First-principles data

Calculations on the reaction [C4H9O3P]H* + Hf(NMe2)4 → [C4H9O3P]Hf(NMe2)3* + HNMe2 (Hf(NMe2)4 = tetrakis(dimethylamido)hafnium) at a full inhibitor layer of butylphosphonic acid (bound by BuPO3H2 + OH* → PC4H10O3* + H2O; 5.6 per nm²), less one molecule per cell, on Cu2O(100) model of the Cu native oxide, with 5.6 bridging OH sites per nm² (1.43 nm² supercell) with rev-vdW-DF2//r2SCAN+rVV10 (remark: not checked against measurements; a higher saddle may lie on the way; a surface atom is drawn up, over an unknown barrier; includes a rearrangement of the surface; the reference layer relaxed to a lower form; the top may be a constrained point on the way into the layer) yield an ETS relative to the separated reactants of 1.92 eV.
Calculations on the reaction Ru(tmm)(CO)3 → Ru(tmm)(CO)2* + CO (Ru(tmm)(CO)3 = tricarbonyl(trimethylenemethane)ruthenium) at a full inhibitor layer of trimethoxy(phenyl)silane (bound by SiPh(OMe)3 + H* → SiC8H11O2* + CH4O; 2.1 per nm²) on amorphous SiO2 with 4.1 OH per nm² (1.45 nm² cell) with r2SCAN+rVV10 (remark: not checked against measurements; one patch of a glass that a learned potential made; the slab has a lower form) yield an ETS relative to the separated reactants of 1.76 eV, a barrier height measured from the adsorbed state of 2.44 eV, a change in transition-state energy on inhibition, inhibited minus uninhibited, most favourable site on each surface of 0.73 eV, an energy change of reaction from isolated reactants to adsorbed products of 1.43 eV and a reaction energy from the separated reactants to the separated products of 1.62 eV.
Calculations on the reaction [C2H3O2]* + MoO2(acac)2 → acac* + [C2H3O2]MoO2(acac) (MoO2(acac)2 = bis(acetylacetonato)dioxomolybdenum) at a full inhibitor layer of acetic acid (bound by AcOH + NH2* → C2H3O2* + NH3; 4.3 per nm²) on a-Si3N4 with 4.3 NH2/nm² and 4.3 NH/nm² (1.16 nm² supercell) with optB88-vdW//r2SCAN+rVV10 (remark: not checked against measurements; a higher saddle may lie on the way; from a constrained structure, not a true saddle; its edge-sharing tetrahedra may be unusually reactive; one patch of a glass that a learned potential made; the slab has a lower form) yield an ETS relative to the separated reactants of 1.79 eV and a barrier height measured from the adsorbed state of 3.05 eV.
Calculations on the reaction O-H* + HfCl4 → O-HfCl3* + HCl at a full inhibitor layer of methanesulfonic acid (bound by MeSO3H + OH* → CH3SO3* + H2O; 4.2 per nm²), less one molecule per cell, on amorphous HfO2 with 6.7 OH per nm² (1.19 nm² cell) with rev-vdW-DF2//r2SCAN+rVV10 (remark: not checked against measurements; one patch of a glass that a learned potential made; the reference layer relaxed to a lower form) yield an ETS relative to the separated reactants of -0.24 eV, a barrier height measured from the adsorbed state of 0.71 eV, a change in transition-state energy on inhibition, inhibited minus uninhibited, most favourable site on each surface of 1.08 eV and a reaction energy from the separated reactants to the separated products of -0.34 eV.
With r2SCAN+rVV10, we obtain for the reaction Si-O + H2O → Si-OH + H-O of one molecule with one Si-O bond in amorphous SiOₓ with x = 1.5 (modelled as Si44O66) (mean over 3 typical bonds) (remark: barely checked against measurements; the glass is a bond-switching model; probably about 0.2 eV too low, to judge by coupled cluster on molecules; at some sites the attacked bond doesn't fully break; at some sites a higher saddle may lie on the way) a transition state energy ETS (referenced to the free gas and pristine glass) of 1.34 eV and a reaction barrier measured from the molecule's most stable state beside the bond of 1.72 eV.
With PBE0-D3(BJ) on r2SCAN+rVV10 geometries, we obtain for the reaction B-C + NH3 → B-NH2 + H-C of one molecule with one B-C bond in non-crystalline SiBCN with 8 atom % H (represented by Si28B24N54C8H10) (one site selected for low TS energy, d(B–C) = 1.72 Å, attacked B with 1 N and 2 C neighbors, leaving C with 4 B, ∠B–C–B = 87°, 109°, 119° from the attacked bond) (remark: barely checked against measurements; the glass is a bond-switching model; this glass's gap and easiest reactions may be those of defects; probably about 0.2 eV too low, to judge by coupled cluster on molecules) a transition state energy ETS (referenced to the free gas and pristine glass) of -0.44 eV and a reaction barrier measured from the molecule's most stable state beside the bond of 1.05 eV.
Calculations on the reaction O-H* + SiMe3(NMe2) → O-SiMe3* + HNMe2 (SiMe3(NMe2) = (dimethylamino)trimethylsilane) on amorphous Si2N2O with 1.7 NH2, 3.4 OH and 3.4 NH per nm² (1.18 nm² cell) with ωB97M-V//r2SCAN+rVV10 with a CCSD(T) cluster correction (remark: r2SCAN+rVV10 missed its lab check on barriers; its edge-sharing tetrahedra may be unusually reactive; one patch of a glass that a learned potential made; the slab has a lower form) yield an ETS relative to the separated reactants of -0.29 eV.
Calculations on the reaction ethanedithiol → C2H5S2* + H* (by S-H scission, on the surface's metal atoms; ethanedithiol = 1,2-ethanedithiol) on bare (100) face of TiN (1.16 nm² supercell) with rev-vdW-DF2//r2SCAN+rVV10 (remark: r2SCAN+rVV10 missed its lab check on barriers; a structure isn't fully relaxed) yield an ETS relative to the separated reactants of -0.47 eV.
With rev-vdW-DF2//r2SCAN+rVV10, we obtain for the reaction AlMe2(OiPr) → AlC4H10O* + CH3* (AlMe2(OiPr) = isopropoxodimethylaluminium) at a full inhibitor layer of acetylacetone (enol) (bound by Hacac → C5H7O2* + ½ H2; 2.7 per nm²) on bare W(110) (1.48 nm² cell) (remark: not checked against measurements; from a constrained structure, not a true saddle) an ETS relative to the separated reactants of 1.42 eV, a barrier height measured from the adsorbed state of 1.92 eV and a change in transition-state energy on inhibition, inhibited minus uninhibited, most favourable site on each surface of 3.97 eV.
Calculations on the reaction [C6H17NSi2]H* + Ru(EtCp)2 → [C6H17NSi2]Ru(EtCp)* + EtCpH (Ru(EtCp)2 = bis(ethylcyclopentadienyl)ruthenium) at a full inhibitor layer of hexamethyldisilazane (bound by SiMe3(NHSiMe3) → Si2C6H18N* + ½ H2; 1.9 per nm²) on bare Ru(0001) (1.57 nm² cell) with rev-vdW-DF2//r2SCAN+rVV10 (remark: not checked against measurements) yield an ETS relative to the separated reactants of 2.33 eV, a barrier height measured from the adsorbed state of 2.95 eV, an energy change of reaction from isolated reactants to adsorbed products of 1.64 eV and a reaction energy from the separated reactants to the separated products of 2.55 eV.
Calculations on the reaction [C4H8O]H* + Hf(NMe2)4 → [C4H8O]Hf(NMe2)3* + HNMe2 (Hf(NMe2)4 = tetrakis(dimethylamido)hafnium) at a full inhibitor layer of butanal (bound by butanal + H* → C4H9O*; 3.0 per nm²) on hydroxylated m-ZrO2(-111) surface (4.5 bridging OH/nm²) (1.33 nm² supercell) with HSE06-D3(BJ)//r2SCAN+rVV10 (remark: not checked against measurements; the top may be a constrained point on the way into the layer) yield an ETS relative to the separated reactants of -0.06 eV.
With r2SCAN on r2SCAN+rVV10 geometries, we obtain for the reaction P-O + HF → P-F + H-O of one molecule with one P-O bond in P-doped silica glass (PSG, atomic P/Si = 1/8, Si32P4O74 supercell) (P–O scission at a site chosen as representative, 1.55 Å bond, target P bound to 4 O, leaving-group O shared by 1 P and 1 Si with a bridging angle of 147°) (remark: barely checked against measurements; the glass is a bond-switching model; other bonds change too; probably about 0.2 eV too low, to judge by coupled cluster on molecules; the highest of 3 saddles; the H passes by way of another atom; a higher saddle may lie on the way) a transition state energy ETS (referenced to the free gas and pristine glass) of 0.98 eV and a reaction barrier measured from the molecule's most stable state beside the bond of 1.49 eV.
Calculations on the reaction Ru(tmm)(CO)3 → C7H5O3Ru* + H* (by C-H scission; Ru(tmm)(CO)3 = tricarbonyl(trimethylenemethane)ruthenium) at a full inhibitor layer of butylphosphonic acid (bound by BuPO3H2 → PC4H10O3* + ½ H2; 5.9 per nm²) on bare Mo(110) slab (1.54 nm² supercell) with rev-vdW-DF2//r2SCAN+rVV10 (remark: not checked against measurements; from a constrained structure, not a true saddle) yield an ETS relative to the separated reactants of 10.16 eV, a barrier height measured from the adsorbed state of 10.43 eV and a change in transition-state energy on inhibition, inhibited minus uninhibited, most favourable site on each surface of 14.77 eV.
With r2SCAN+rVV10, we obtain for the reaction Ru(EtCp)2 → C14H17Ru* + H* (by C-H scission; Ru(EtCp)2 = bis(ethylcyclopentadienyl)ruthenium) at a full inhibitor layer of acetic acid (bound by AcOH → C2H3O2* + ½ H2; 6.7 per nm²), less one molecule per cell, on bare Cu(111) slab (1.48 nm² supercell) (remark: not checked against measurements; an unconfirmed saddle; the inhibitors move aside, over an unknown barrier) an ETS relative to the separated reactants of 1.02 eV, a barrier height measured from the adsorbed state of 1.76 eV and a change in transition-state energy on inhibition, inhibited minus uninhibited, most favourable site on each surface of 1.06 eV.
Calculations on the reaction [C2H5S]* + Mo(CO)6 → [C2H5S]Mo(CO)5* + CO at a full inhibitor layer of ethanethiol (bound by EtSH + OH* → C2H5S* + H2O; 4.5 per nm²), less one molecule per cell, on amorphous Al2O3 film surface with an areal OH density of 7.2/nm² (1.11 nm² supercell) with HSE06-D3(BJ)//r2SCAN+rVV10 (remark: not checked against measurements; one patch of a glass that a learned potential made; the slab has a lower form) yield an ETS relative to the separated reactants of 0.57 eV, a barrier height measured from the adsorbed state of 1.32 eV, an energy change of reaction from isolated reactants to adsorbed products of -0.16 eV and a reaction energy from the separated reactants to the separated products of 0.06 eV.
With r2SCAN+rVV10, we obtain for the reaction [C4H9S]* + Ru(tmm)(CO)3 → [C4H9S]Ru(tmm)(CO)2* + CO (Ru(tmm)(CO)3 = tricarbonyl(trimethylenemethane)ruthenium) at a full inhibitor layer of butanethiol (bound by BuSH + OH* → C4H9S* + H2O; 3.8 per nm²) on disordered RuO2/Ru(0001) with 3.8 OH nm⁻², a stand-in for ruthenium's native oxide (1.57 nm² supercell) (remark: not checked against measurements; one patch of a glass that a learned potential made) an ETS relative to the separated reactants of 1.34 eV, a barrier height measured from the adsorbed state of 1.98 eV, an energy change of reaction from isolated reactants to adsorbed products of 1.29 eV and a reaction energy from the separated reactants to the separated products of 1.40 eV.